Task: estimate the HSE06 on r²SCAN geometries result for an O atom (bonded to 1 Ga and 2 Zn; 2.73 Å from the defect) at interstitial H (charge +1; as a hydroxyl; nearest metals Ga at 2.5 Å, Zn at 2.5 Å, Ga at 2.7 Å, Ga at 3.4 Å and In at 3.4 Å) in amorphous InGaZnO₄ quenched at 270 K/ps (remark: such values missed their lab check; a learned potential made the glass).
Answer: ¹⁷O quadrupolar coupling constant C_Q 3.70 MHz